AlAs in F-43m, under a constant hydrostatic tension of 2 GPa, in tension along [111], other stresses relaxed, stress and strain counted from the hydrostatic state by r²SCAN (remark: on a k-mesh that may miss the band edges) -> calculated band gap (at 0% tensile strain) 1.85 eV, calculated band gap (at 1% tensile strain) 1.82 eV, calculated band gap (at 2.5% tensile strain) 1.77 eV, calculated band gap (at 5% tensile strain) 1.67 eV, calculated band gap (at 7.5% tensile strain) 1.48 eV, calculated band gap (at 10% tensile strain) 1.15 eV
BAs in F-43m, under a constant hydrostatic tension of 2 GPa, in tension along [100], other stresses relaxed, stress and strain counted from the hydrostatic state by r²SCAN (remark: on a coarse k-mesh that may miss the band edges) -> band gap (at r2SCAN's highest stress) 0.00 eV